Calculated properties

Crystal & Case & Theory & Remark & Leaving-group distance d(Ti–O_lg) at the attacked Ti [Å] & Ti–S distance (attacked atom to the molecule's S) [Å] & d(S_molecule–H_transferred) [Å] & Separation between the departing oxygen and the hydrogen being transferred [Å] \\
\hline
amorphous TiO2 & reaction Ti-O + H2S → Ti-SH + H-O of one molecule with one Ti-O bond, at one 1.96 Å bond picked as typical, with the attacked Ti bonded to 6 O, and the leaving O to 3 Ti at angles of 99° and 102° to the bond, with the molecule beside it, before it reacts & r²SCAN+rVV10 & a learned potential made the glass; other bonds change too & 2.03 & 2.57 & 1.34 & 3.71 \\